Computed values

| crystal | space group | method | remark | result |
|---|---|---|---|---|
| Lu3Si5/ZnSe(110) stack | - | r²SCAN | - | interface energy -0.142 J/m2 |
| Bi(0001) coating on VN(110) | - | r²SCAN+rVV10 | - | ideal work of separation (W_sep) 1.27 J/m2; min(W_sep, 2γ_metal) 0.622 J/m2; equilibrium wetting angle θeq 0 degrees; interlayer distance at the interface 2.34 angstrom |
| Zr5Si3/AlAs(001) stack | - | r²SCAN with HSE06 band edges | this method failed a lab check: a barrier's change between two contacts on one III–V crystal; this method failed a lab check: a barrier's change between two nitrides or other such compounds on Si or Ge | electron barrier height 0.592 eV; hole barrier height 1.40 eV |
| Y2TiSnO7 | Imma | r²SCAN | - | E_form -3.24 eV/atom |